{"compound": "Ga2SeS", "system": "neutral Ga vacancy (next to 1 Ga, 2 S and 1 Se) in a sheet, 32-atom cell", "method": "PBEsol", "remark": "doubtful", "total spin magnetic moment of the cell [μB]": 0.499, "largest single-site spin moment (m_max) [μB]": 0.069}
{"compound": "hexagonal ZrMn6GaSn5", "space_group": "P-6m2, No. 187", "system": "neutral Sn self-interstitial, calculated in a cell of 39 atoms", "method": "r2SCAN", "remark": "doubtful", "total spin magnetic moment of the cell [μB]": 59.44}